Calculated properties

r2SCAN meta-GGA run on Ca3Ag3As2Sb [P31m], neutral Ag-on-Ca antisite, 27-atom cell, from the pure elements finished: defect formation enthalpy ΔHf = 3.11 eV
r2SCAN meta-GGA run on ZnBa2N2 [I4/mmm], neutral O(i) defect, 25-atom cell, from the pure elements finished: defect formation enthalpy ΔHf = -1.59 eV